Computed values

crystal & space group & theory & enthalpy of formation [eV per atom] \\
\hline
Sc$_2$Co$_5$B$_4$ & Pbam, orthorhombic & r²SCAN & -0.40 \\